HSE06 (partly with r2SCAN force constants) + T-matrix and Boltzmann transport predicts that C substituting for B in cubic boron monoarsenide (charge state +1, free-carrier scattering neglected, defect concentration 1 × 10²⁰ cm⁻³, T = 300 K, RTA) (remark: the same calculation in r2SCAN missed its lab check on dopants that give free carriers) has a frequency below which phonons contribute 50% of κ_L of 5.3 THz and a cutoff phonon mean free path for 50% accumulation of κ_lat of 530 nm.
HSE06 (partly with r2SCAN force constants) + T-matrix and Boltzmann transport gives N on As's site in zinc-blende AlAs [F-43m] (neutral, 1e20 defects/cm³, 300 K, relaxation-time approximation) (remark: the same calculation in r2SCAN missed its lab check) a frequency below which phonons contribute 50% of κ_L of 1.7 THz and a cutoff phonon mean free path for 50% accumulation of κ_lat of 430 nm.